amorphous SiO2 with a surface OH density of 4.1 nm⁻², V atom (in ClOV; bonded to O and Cl, and to 2 O of the surface) of the adsorbed product of the step O-H* + O-VOCl2* → (O)2VOCl* + HCl (earlier: VOCl3 binds at O-H and loses Cl as HCl), surface concentration Γ = 0.69 nm⁻² by PBEsol ΔSCF on r²SCAN+rVV10 geometries (remark: its lab check passed, but had no case like this; one small patch, and a learned potential made the glass; the surface is metastable, as it has a lower form; its calibration, in a metal, may not carry over; the product may have lower forms; less sure, as electrons probably drifted into a level that the hole pulls down; less sure for a transition metal in a compound) => binding energy Eb of the vanadium 2p3/2 level with respect to the vacuum level of the surface without adsorbates (calibrated to one measured line) 523.35 eV